bismuth platinum selenide (BiPt3Se5) in R3, #146
functional: r2SCAN
Se p contribution to the DOS at the Fermi level: 64 %

rhodium zirconium selenide (RhZr2Se6) in R-3, #148
functional: r2SCAN
Se p contribution to the DOS at the Fermi level: 68 %

Rh3Se8 in R-3
functional: r2SCAN
Se p contribution to the DOS at the Fermi level: 42 %

magnesium rhodium selenide (Mg2RhSe4) in Imma, #74
functional: r2SCAN
Se p contribution to the DOS at the Fermi level: 78 %